First-principles data

a single Ag adatom at a B step (with a triangular microfacet) of Pd(111) | DFT (PBEsol) (remark: the same calculation in r2SCAN+rVV10 missed its lab check on metal adatoms; the program warned about an electronic state) | Ead at the lower side of the step edge (isolated-atom reference, negative = stable): -3.279 eV
single zinc adatom at the B-type step edge, with its triangular microfacet, on aluminum (111) | r2SCAN+rVV10 (remark: this method missed its lab check on metal adatoms) | Ead at the lower side of the step edge (isolated-atom reference, negative = stable): -1.529 eV
single bismuth adatom at the B-type step edge, with its triangular microfacet, on ruthenium (0001) | RPBE (remark: the same calculation in r2SCAN+rVV10 missed its lab check on metal adatoms) | Ead at the lower side of the step edge (isolated-atom reference, negative = stable): -4.029 eV
a single Mg adatom at a B step (with a triangular microfacet) of Ir(111) | RPBE (remark: the same calculation in r2SCAN+rVV10 missed its lab check on metal adatoms) | Ead at the lower side of the step edge (isolated-atom reference, negative = stable): -2.866 eV
a single Zr adatom at a B step (with a triangular microfacet) of Cu(111) | RPBE (remark: the same calculation in r2SCAN+rVV10 missed its lab check on metal adatoms; the adatom is metastable, as it's lower once it enters or rearranges the surface) | Ead at the lower side of the step edge (isolated-atom reference, negative = stable): -4.743 eV